Computed values

- LuTe (No. 187), at the lattice parameters of HfTe: OFR2 average DOS within approximately ±0.2 eV of the Fermi level 0.913 states/eV per atom, average Fermi velocity 3.926 10⁵ m/s
- Ti2Pt6B (No. 225): TPSS average DOS within approximately ±0.2 eV of the Fermi level 1.287 states/eV per atom, spin polarization P close to the Fermi level 62.10 %, largest atomic spin magnetic moment 0.852 μB
- SnSe2 (No. 60): r2SCAN meta-GGA calculated band-gap energy 0.00 eV; vs measured: SnSe2 (phase not stated): band gap 1.0 eV (single crystal, indirect, forbidden transitions, optical absorption)
- akimotoite (MgSiO3) (No. 148), biaxially strained by +3% in the (11-20) plane: HSE06 hybrid DFT calculated minimum direct band gap 7.590 eV, median optical transition energy 15.11 eV, strain energy 19.20 meV per atom, average in-plane stress (σ_xx + σ_yy)/2 (tensile > 0) 11.50 GPa; vs measured: unstrained MgSiO3 (enstatite, Pbca): band gap 8.8 eV (300 K, normal-incidence specular reflectance)
- Ta4Nb4Mo (No. 139): DFT (PBEsol) V/N 17.3 Å^3/atom
- B5N3As2 (No. 8), biaxially strained by +2% in the (001) plane, cell otherwise fixed: GFN1-xTB (tight binding) strain energy 12.24 meV per atom, average in-plane stress (σ_xx + σ_yy)/2 (tensile > 0) 10.74 GPa
- CO2 phase III, under uniaxial strain of +1.2% in the [100] direction: HSE06+D3 calculated band-gap energy 8.34 eV
- NbIr (No. 51): SCAN ΔE_f -0.68 eV per atom
- PbGeBr4 (C2/m): SCAN+rVV10 hole effective mass m_h* harmonically averaged over directions 1.102 m_0, total-energy difference E − E_C2 5.45 meV per atom
- YC2 (No. 12): SG4 average DOS within approximately ±0.2 eV of the Fermi level 0.119 states/eV per atom
- Zn3STe2 (No. 1): r2SCAN meta-GGA calculated band-gap energy 0.94 eV
- Sr5Cd (No. 123): DFT (PBEsol) calculated band-gap energy 0.00 eV